Task: estimate the r²SCAN result for a Zn atom (bonded to 4 O; to 5 O without the defect; 2.57 Å from the defect) at an O vacancy (charge 0; the missing O was bonded to 2 In and 2 Zn; nearest metals Zn at 1.7 Å, In at 1.9 Å, In at 2.1 Å, Zn at 2.6 Å and Zn at 3.2 Å) in InGaZnO₄ quenched into the amorphous state at 270 K ps⁻¹ (remark: such values missed their lab check; a learned potential made the glass).
Answer: electric quadrupole interaction constant C_Q(⁶⁷Zn) -15.4 MHz and electric field gradient asymmetry parameter 0.82

Task: estimate the LAK on r2SCAN geometries result for a Zn atom (bonded to 4 O; 3.90 Å from the defect) at an O vacancy holding two H (charge +2; as one H on metal and a hydroxyl; the missing O was bonded to 1 In, 1 Ga and 2 Zn; nearest metals In at 1.8 Å, Zn at 2.0 Å, Zn at 2.2 Å, Ga at 2.4 Å and Zn at 3.6 Å) in amorphous oxide with a metal composition of In:Ga:Zn = 2:1:1 (remark: such values missed their lab check; a learned potential made the glass; the sign means little, as η is near 1).
Answer: electric quadrupole interaction constant C_Q(⁶⁷Zn) -21.6 MHz

Task: estimate the r²SCAN result for a Zn atom (bonded to 5 O; to 4 O without the defect; 2.60 Å from the defect) at interstitial H (charge -1; as a hydroxyl; nearest metals Zn at 2.4 Å, Zn at 2.4 Å, Zn at 2.6 Å, Ga at 2.7 Å and Ga at 2.8 Å) in amorphous oxide with a metal composition of In:Ga:Zn = 1:3:6 (remark: such values missed their lab check; a learned potential made the glass; metals trap two of the electrons, and in HSE06 such forms are almost never as stable as charge +1; includes a lasting rearrangement of the glass).
Answer: electric quadrupole interaction constant C_Q(⁶⁷Zn) -11.7 MHz and electric field gradient asymmetry parameter 0.72

Q: What does r²SCAN give for a Zn atom (bonded to 5 O at 1.93 to 2.48 Å) in In-Zn-O in the amorphous phase (In:Zn at. ratio 1:1) (defect-free, melt-quenched sample 3) (remark: such values missed their lab check; a learned potential made the glass)?
A: The electric quadrupole interaction constant C_Q(⁶⁷Zn) is -22.3 MHz and the electric field gradient asymmetry parameter is 0.24.

Task: estimate the LAK on r2SCAN geometries result for a Zn atom (bonded to 5 O at 2.01 to 2.31 Å) in amorphous oxide with a metal composition of In:Ga:Zn = 3:1:2 (defect-free, melt-quenched sample 2) (remark: such values missed their lab check; a learned potential made the glass).
Answer: electric quadrupole interaction constant C_Q(⁶⁷Zn) 22.7 MHz

Task: estimate the LAK on r2SCAN geometries result for a Zn atom (bonded to 4 O; to 3 O without the defect; 2.40 Å from the defect) at interstitial H (charge -1; as a hydroxyl; nearest metals Zn at 2.4 Å, Zn at 2.4 Å, Zn at 2.6 Å, Zn at 2.6 Å and Zn at 3.3 Å) in amorphous Ga-Zn oxide (Ga:Zn = 1:5) (remark: such values missed their lab check; a learned potential made the glass; it may ionize in a larger cell; metals trap two of the electrons, and in HSE06 such forms are almost never as stable as charge +1; includes a lasting rearrangement of the glass).
Answer: electric quadrupole interaction constant C_Q(⁶⁷Zn) 26.5 MHz

Task: estimate the LAK on r2SCAN geometries result for a Zn atom (bonded to 4 O; 3.82 Å from the defect) at an O vacancy (charge +2; the missing O was bonded to 2 In and 2 Zn; nearest metals Zn at 2.3 Å, In at 2.4 Å, Zn at 2.5 Å, In at 2.6 Å and Zn at 3.0 Å) in amorphous oxide with a metal composition of In:Ga:Zn = 5:1:6 (remark: such values missed their lab check; a learned potential made the glass).
Answer: electric quadrupole interaction constant C_Q(⁶⁷Zn) 13.3 MHz

Task: estimate the r2SCAN with semicore states result for a Zn atom (bonded to 4 O at 1.88 to 2.18 Å) in amorphous oxide with a metal composition of In:Ga:Zn = 1:3:2 (defect-free, melt-quenched sample 5) (remark: such values missed their lab check; a learned potential made the glass; the sign means little, as η is near 1).
Answer: electric quadrupole interaction constant C_Q(⁶⁷Zn) 27.9 MHz

Q: What does LAK on r2SCAN geometries give for a Zn atom (bonded to 4 O; 3.86 Å from the defect) at an O vacancy (charge 0; the missing O was bonded to 2 In and 2 Zn; nearest metals In at 2.0 Å, Zn at 2.0 Å, Zn at 2.1 Å, In at 2.4 Å and Zn at 3.4 Å) in amorphous In-Zn oxide (In:Zn = 1:2) (remark: such values missed their lab check; a learned potential made the glass; it may ionize in a larger cell)?
A: The electric quadrupole interaction constant C_Q(⁶⁷Zn) is -16.6 MHz.

Task: estimate the HSE06 on r2SCAN geometries result for a Zn atom (bonded to 5 O; 3.73 Å from the defect) at interstitial H (charge -1; as H on metal; nearest metals Ga at 1.7 Å, Zn at 1.7 Å, In at 3.0 Å, Ga at 3.0 Å and In at 3.2 Å) in amorphous In-Ga-Zn oxide (In:Ga:Zn = 2:2:1) (remark: such values missed their lab check; a learned potential made the glass; usually not the lowest form at this charge; includes a lasting rearrangement of the glass).
Answer: electric quadrupole interaction constant C_Q(⁶⁷Zn) 30.5 MHz

Q: What does LAK on r2SCAN geometries give for a Zn atom (bonded to 4 O; 3.21 Å from the defect) at interstitial H (charge -1; as H on metal; nearest metals Zn at 1.6 Å, Zn at 1.9 Å, In at 2.9 Å, Zn at 3.0 Å and Zn at 3.0 Å) in In-Zn-O in the amorphous phase (In:Zn at. ratio 1:3) (remark: such values missed their lab check; a learned potential made the glass; usually not the lowest form at this charge)?
A: The electric quadrupole interaction constant C_Q(⁶⁷Zn) is 20.6 MHz.

Q: What does r2SCAN with semicore states give for a Zn atom (bonded to 4 O at 1.92 to 2.01 Å) in amorphous oxide with a metal composition of In:Ga:Zn = 5:1:3 (defect-free, melt-quenched sample 1) (remark: such values missed their lab check; a learned potential made the glass; the sign means little, as η is near 1)?
A: The electric quadrupole interaction constant C_Q(⁶⁷Zn) is 16.7 MHz.

Q: What does LAK on r2SCAN geometries give for a Zn atom (bonded to 4 O at 1.92 to 2.05 Å) in amorphous oxide with a metal composition of In:Ga:Zn = 4:2:3 (defect-free, melt-quenched sample 4) (remark: such values missed their lab check; a learned potential made the glass)?
A: The electric quadrupole interaction constant C_Q(⁶⁷Zn) is 25.9 MHz.

Task: estimate the LAK on r2SCAN geometries result for a Zn atom (bonded to 4 O; 3.50 Å from the defect) at interstitial H (charge -1; as H on metal; nearest metals In at 1.8 Å, Ga at 2.4 Å, Zn at 2.6 Å, Zn at 2.7 Å and Ga at 3.3 Å) in amorphous oxide with a metal composition of In:Ga:Zn = 1:1:4 (remark: such values missed their lab check; a learned potential made the glass; usually not the lowest form at this charge).
Answer: electric quadrupole interaction constant C_Q(⁶⁷Zn) -17.8 MHz

Q: What does HSE06 on r2SCAN geometries give for a Zn atom (bonded to 4 O; 3.34 Å from the defect) at interstitial H (charge -1; as a hydroxyl; nearest metals Zn at 2.3 Å, Zn at 2.3 Å, Ga at 2.5 Å, Ga at 2.8 Å and In at 3.0 Å) in amorphous oxide with a metal composition of In:Ga:Zn = 1:1:2 (remark: such values missed their lab check; a learned potential made the glass; metals trap two of the electrons, and in HSE06 such forms are almost never as stable as charge +1)?
A: The electric quadrupole interaction constant C_Q(⁶⁷Zn) is 33.2 MHz.

Task: estimate the r²SCAN result for a Zn atom (bonded to 4 O at 1.90 to 2.04 Å) in amorphous oxide with a metal composition of In:Ga:Zn = 2:1:2 (defect-free, melt-quenched sample 3) (remark: such values missed their lab check; a learned potential made the glass).
Answer: electric quadrupole interaction constant C_Q(⁶⁷Zn) -17.7 MHz and electric field gradient asymmetry parameter 0.38